Calculated properties

SrMg4Ga2(100) slab [Cmmm], 11.3-Å-thick slab by MS0 -> density of states within about 0.2 eV of the Fermi energy 0.546 states/eV per atom